CsInI2 (space group C2/c, #15) | r2SCAN | calculated band gap: 2.65 eV
Rh7In (space group Fm-3m, #225) | LDA | calculated band gap: 0.00 eV
Mo2CSi (space group Imm2) | PBEsol | calculated band gap: 0.00 eV
BaAlSiN3 (space group P21, #4) | HSEsol | calculated band gap: 4.03 eV